Computed values

r2SCAN meta-GGA predicts that Ru substituting for Ti at the (113) twin boundary in C54 TiSi2 (substituting for Ti 0.5 Å from the boundary plane, one solute atom per 0.72 nm², with a the shortest axis and c the longest) (remark: not checked against measurements) has a segregation energy from substitutional solution in the TiSi2 bulk (negative when the solute is bound) of 0.09 eV.
r²SCAN on HSE06 geometries predicts that Hf(Y)–Ca(Y) in cubic yttrium oxide (Ia-3) (charge +1, spin 1/2, on the Y site with 6 O at a mean 2.28 Å and the Y site with 6 O at a mean 2.28 Å, about C1 symmetry, nucleus: O with 3 Y at 2.24 to 2.29 Å and 1 Ca at 2.35 Å, 2.95 Å from the atom with the most spin) (remark: in a test radical the isotropic part was over 25% off the all-electron value) has an isotropic part of the ¹⁷O hyperfine tensor of -4.80 MHz and an anisotropic ¹⁷O hyperfine coupling constant b (A∥ = a + 2b) of -6.76 MHz.
HISS predicts that interstitial Si near the interface of SiO2 on Si(001) (model 3) (5.4 Å on the Si side of interface 1, coordinated by 4 Si at charge +2 and by 4 Si at charge -1) (remark: one site in one model; shallow levels aren't counted; the defect moves or rebonds away from this site; its depth differs with its charge) has a stable charge state at the Si VBM of 2 e and an equilibrium defect charge for the Fermi level at EC of Si of 0.00 e.
rev-vdW-DF2 predicts that the reaction AlH3(N(CH3)3)* → AlH2(N(CH3)3)* + H* on Ru(0001) precovered with 3.1 Me-amd per nm² (1.59 nm² cell, Me-amd: N,N'-dimethylacetamidinate) (remark: this method missed its lab check on clean surfaces' barriers; the clean surface's cell may differ in width) has a TS energy shift, covered minus clean surface, gas-referenced of 1.98 eV.